Task: estimate the r2SCAN result for YCH [C2/m, monoclinic] (species: H2).
Answer: negative of the reaction energy for H2 uptake 1.16 eV per molecule and H2 mass uptake (step 1) 0.99 %

Q: What does r2SCAN give for Tl2BiSbS4 [Pm, monoclinic]?
A: The mass density is 6.66 g/cm³ and the atomization energy per atom is 3.03 eV per atom.

Q: What does PBEsol give for SrBiI [I4/mmm] (wavelength: 633, thickness: 10)?
A: The C* value in CIELAB colour space is 32, the total solar absorptance of a smooth, flat surface is 44 %, the visible light transmission (VLT) at 10 nm film thickness is 78 %, the width of the photon-energy range with indefinite permittivity is 1.81 eV and the polarization-dependent reflectance difference (633 nm) is 57 points.

Q: What does r²SCAN+rVV10, from the optical spectrum give for Na2SnBi [P4/mmm, tetragonal]?
A: The intraband plasma energy ħω_p is 6.68 eV.

Task: estimate the r²SCAN+rVV10 result for Pb2SnGeTe4 [Cmmm].
Answer: ΔEf -0.28 eV per atom

Q: What does r2SCAN give for FeB-type titanium monosilicide?
A: The r2SCAN plasma frequency is 2.46 eV, the r2SCAN resistivity of a square wire of width 8 nm at room temperature is 55.3 μΩ cm, the phonon contribution to the resistivity at 77 K (Ziman formula, r2SCAN meta-GGA) is 1.56 μΩ cm, the r2SCAN phonon-limited TCR at room temperature is 0.421 % per K, the Drude relaxation time at room temperature (r2SCAN) is 38.8 fs and the ratio of the resistivity along the least conductive direction to that along the most conductive is 1.05.

Q: What does PBEsol, harmonic give for CsNaThTe3 [Cmcm] (element: Cs)?
A: The minimum PBEsol ω_opt at Γ (< 0 if imaginary) is 28 cm^-1, the highest Γ-point phonon frequency without LO-TO splitting (PBEsol) is 228 cm^-1, the min ωph(q) over cell-doubling q (PBEsol, < 0 if imaginary) is 14 cm^-1, the most negative imaginary-mode wavenumber calculated with the PBEsol functional (0 if none) is 0 cm^-1, the maximum lattice vibrational frequency at the PBEsol level is 230 cm^-1 and the average phonon wavenumber in GGA-PBEsol is 95 cm^-1.

Q: What does G0W0 from r²SCAN (with r²SCAN's spin-orbit coupling added) give for α-GaPO4 [P3121]?
A: The computed spin-orbit-corrected G0W0 minimum direct gap is 8.44 eV and the computed minimum direct gap minus fundamental gap from G0W0 with spin-orbit coupling is 0.14 eV.

Task: estimate the r²SCAN's bands fitted to HSE06's (with spin-orbit coupling) result for Li6BeO4 [Cmcm] (temperature: 300, bands: hse06, carriers: holes, doping: 19).
Answer: HSE06+SOC band gap of the bands used 7.06 eV

Task: estimate the isotropic Eliashberg theory in PBEsol result for Ra3Ba [Pm-3m, cubic].
Answer: superconducting Tc within the isotropic approximation to Eliashberg theory 0.0 K

Task: estimate the PBEsol, for the best-conducting or the mean polarisation result for Ta2Cd6SnC [R-3m, rhombohedral] (wavelength: 532, thickness: 10).
Answer: lowest plasmon energy (best-conducting or mean polarization) 11.31 eV

Q: What does r2SCAN give for MgPtAl [F-43m]?
A: The magnetic moment is 0.00 μB per atom.